Computed values

Formula, Space group, Case, Functional, Remark, Result
rhombohedral As₂O₂Te, R3m, -, MACE-MPA-0 (machine-learned potential), doubtful: it includes the strain energy of another functional's geometry, energy of formation -0.32 eV/atom
γ′-Fe₄C, -, -, DFT-PBE, without LO-TO splitting, top optical phonon 662 cm-1
tetragonal ordered Ba₀.₅Ca₀.₅ZrO₃, P4/mmm, -, DFT-PBE, doubtful, hole mass (harmonic mean over directions) 1.367 m_e
ReW3Se6Te2, -, sheet, DFT-PBEsol, -, mean distance to the nearest neighbour 2.541 Å; height between the outermost atoms 3.648 Å; lattice constant a 6.575 Å; lattice constant b 11.53 Å; mean distance from the Re site to its 6 nearest neighbours 2.585 Å